Computed values

Compound & Space group & Case & Method & Remark & Result \\
\hline
alpha-Al2O3 & R-3c & La on Al's site next to interstitial H & HSE & the host may rearrange around La_Al–H_i(+3) & binding energy E$_b$ (> 0 is attractive) for (La$_\text{Al}$-H$_\text{i}$)$^{3+}$ from La$_\text{Al}^{2+}$ + H$_\text{i}^{+}$ -0.15 eV \\
C18H20CuN4O6 & P-1 & (1-11) surface, ending in H over OH4 & r2SCAN+rVV10 & - & γ$_{surf}$ 0.2 J/m2 \\
(110) orthorhombic Ru$_2$Si$_3$ surface & Pbcn & outermost layer Si, subsurface Si and 2 Ru, from the bulk band edges & r²SCAN & - & E$_{vac}$ − E$_{CBM}$ 4.2 eV \\
SnP3 & R-3m & (10-11) surface, ending in SnP over 2 P & r²SCAN & - & isotropic surface stress f (tensile positive) 0.4 N/m \\
(101) orthorhombic BaAl$_2$Si$_2$ surface & Pnma & outermost layer Si, subsurface Al and Si & r²SCAN & - & electron work function 4.1 eV \\
(100) tetragonal CaWO$_4$ surface & I4$_1$/amd & outermost layer O, subsurface CaWO$_2$, from the bulk band edges & HSE & - & E$_{vac}$ − E$_{CBM}$ 2.9 eV \\
NiV4S8 & C2/m & (20-1) surface, ending in half a plane of Ni over S, 2 S, S and 3 V, from the bulk band edges & r²SCAN & - & E$_{vac}$ − E$_{CBM}$ 5.2 eV \\
(30$\bar{2}$) monoclinic TaNbO$_5$ surface & P2$_1$/c & outermost layer a half-occupied layer of O, subsurface a half-occupied layer of O and NbO & r²SCAN & - & E$_{SS}$ − E$_V$ (filled surface states) 0.71 eV; unoccupied surface-state position below the conduction band edge 0.11 eV; isotropic surface stress f (tensile positive) 0.7 N/m \\
triclinic C$_{12}$H$_{13}$O$_9$Rb & P$\bar{1}$ & - & HSE & - & theoretical monolayer band gap 5.50 eV \\
(110) monoclinic Ag$_2$CdGeTeSe$_3$ surface & Cm & outermost layer a half-occupied layer of Se, subsurface Cd, from the bulk band edges & r2SCAN+rVV10 & - & ionization potential 5.3 eV \\
(001) tetragonal CaCuAuSi$_2$ surface & I$\bar{4}$m2 & outermost layer Ca, subsurface Si and, on the other side, outermost layer Si, subsurface CuAu & r²SCAN & - & average surface energy of the two slab faces 1.47 J/m2; mean direction-averaged surface stress (tensile positive) -1.0 N/m \\
rhombohedral Ba$_7$Zr(BO$_3$)$_6$ & R$\bar{3}$ & Ba-on-Zr antisite defect & r2SCAN with HSE06 band edges & further charges may be stable & N$_{unpaired}$ (q = -1) 1; N$_{unpaired}$ (q = -2) 0.00 \\